{"formula": "monoclinic O2Zr", "case": "substitutional C impurity at the O site adjacent to a substitutional Sr impurity at the Zr site, charge +1, spin 1/2, on the O site with 3 Zr at a mean 2.09 Å, about C1 symmetry, nucleus: Zr with 7 O at 2.02 to 2.42 Å and 1 C at 2.77 Å, 2.77 Å from the atom with the most spin", "xc": "DD-PBE0 on HSE06 geometries", "remark": "this charge is never the stable one; the isotropic part lacks core polarization", "⁹¹Zr anisotropic hyperfine coupling constant b (A∥ = a + 2b) [MHz]": -1.61}